First-principles data

At the HSEsol level, bismuth magnesium cadmium telluride (Bi2Mg16Cd7Te23) (space group P1, No. 1) shows a computed band gap with SOC of 0.94 eV and a decomposition energy (negative if stable) of 55 meV atom⁻¹. At the r²SCAN level, UB6O12 (space group R-3, No. 148) shows a modulus of elasticity in shear of 15 GPa and an E-modulus of 32 GPa. According to r²SCAN, the (121) surface of TaFeCo (space group Imma) has a vacuum work function of 4.4 eV. According to r2SCAN+rVV10, the (211) surface plane of zinc-blende CdS (space group F-43m, No. 216) has a surface formation energy of 0.8 J/m^2. At the r²SCAN level, Ge2Ir2O3 (space group P-1, No. 2) shows a modulus of elasticity in shear of 47 GPa and an E-modulus of 116 GPa. According to r2SCAN+rVV10, the (011) surface of Pb11In6SnTe12I6 (space group P2) has a surface formation energy of 0.3 J/m^2. According to RPBE, the (11-20) surface of MgNi2Ga2 (space group P-3m1) has a RPBE adsorption energy of H of -0.28 eV. At the HSE06, as a correction to r2SCAN+rVV10 level, the (0001) surface plane of Rb2Ca3Si4Te4O24 (space group R-3, No. 148) shows an IP (HSE06) of 3.49 eV and a depth of the HSE06 conduction band minimum below the vacuum level of -1.89 eV. At the r²SCAN level, InGa2F9 (space group P321) shows a bulk modulus of 29 GPa. At the r2SCAN+rVV10 level, KS9 (space group C2) shows a mean surface energy of the equilibrium morphology of 0.15 J/m^2, a surface area fraction of the dominant form on the equilibrium crystal shape of 29 % and an E_form (5 nm NP) of -0.182 eV atom⁻¹. At the r²SCAN level, Tl2LaHoO6 (space group Pc) shows a hydrogenic donor binding energy of 16.5 meV, an orbit radius of a donor electron in the hydrogenic model of 19.3 angstrom and a static permittivity ε_s in the screened Coulomb potential of a point charge of 22.5. At the r2SCAN+U+rVV10 level, Ba3Ti2O6(O2) (space group Cm, No. 8) shows a formation energy of -3.1 eV atom⁻¹. At the HSE06 level, actinium phosphide (AcP) (space group Fm-3m, No. 225) shows a computed E_g^dir of 0.75 eV and a computed band gap with SOC of 0.47 eV. At the r2SCAN+rVV10 level, sodium indium oxide (NaInO2) (space group R-3m, No. 166) shows a total magnetic moment per atom of 0.0 μ_B/atom. At the r2SCAN+rVV10 level, chalcopyrite CdSnP2 shows a volume per atom of 25 Å3/atom. At the r2SCAN+rVV10 level, lead bismuth telluride (PbBi2Te7) (space group P-3m1, No. 164) shows a bulk modulus of 30 GPa. According to HSE06+D3, CdAlSbSe (space group R3m) has a total magnetic moment per atom of 0.0 μ_B/atom. At the r²SCAN level, LuZr2TaPbC3 (space group P-6m2, No. 187) shows a total magnetic moment per atom of 0.0 μ_B/atom. At the r²SCAN level, monoclinic CaGa2O4 shows a density ρ of 4.43 g cm⁻³, a decomposition energy (negative if stable) of 7 meV atom⁻¹ and a cohesive energy per atom of 5.15 eV atom⁻¹. According to r²SCAN, the (001) surface plane of manganese palladium iodide (Mn2Pd9I) (space group P-4m2, No. 115) has a vacuum work function of 4.5 eV. According to r²SCAN, the (110) surface plane of nickel gallium silicide (Ni2GaSi3) (space group C2221, No. 20) (no spin) has a surface formation energy of 1.5 J/m^2. At the r2SCAN+rVV10 level, scandium gallium hafnium selenide (Sc2GaHfSe6) (space group C2/m, No. 12) (element: Se) shows a surface V_Se formation energy of 4.14 eV. At the r2SCAN+rVV10 level, scandium tin bromide (Sc2Sn3Br12) (space group P21/m, No. 11) shows an interlayer slip barrier per unit area of 2.65 meV/Å^2 and an energy barrier for interlayer sliding at the more resistant gap if two exist of 2.65 meV/Å^2. According to r²SCAN, a neutral missing indium atom (V_In) in ScRh5In4 intermetallic (space group C2/m, No. 12) (In-rich) has a formation enthalpy of 1.9 eV.